Computed values

crystal	symmetry	method	result
monoclinic Ni2VTe3	P2_1/m	rVV10	density of states N(E) averaged over approximately EF ± 0.4 eV 0.706 states/eV per atom; shear modulus (VRH average) 19.20 GPa; modulus of elasticity (Hill average) 49.47 GPa; polycrystalline Poisson's ratio ν (Hill average) 0.288
cubic ZnMg3N	Pm-3m	r2SCAN	E_form -0.4 eV per atom